r2SCAN predicts that In2Ga5 [C2/m] has an interband ε2 (0.5 eV) of 141, an interband ε2 (0.75 eV) of 96, an interband ε2 (1 eV) of 78, an interband ε2 (1.25 eV) of 72, an interband ε2 (1.5 eV) of 55 and an interband ε2 (2 eV) of 30.

r2SCAN gives monoclinic La$_4$Pt$_2$In$_5$ [#10] (remark: metallic, and in good metals electrons carry most of the heat) a bulk over shear modulus of 2.43, a longitudinal sound speed of 3.34 km/s, a transverse sound speed of 1.72 km/s, a mean sound speed of 1.93 km/s, a Debye temperature of 190 K and a minimum lattice thermal conductivity of 0.41 W/(m K).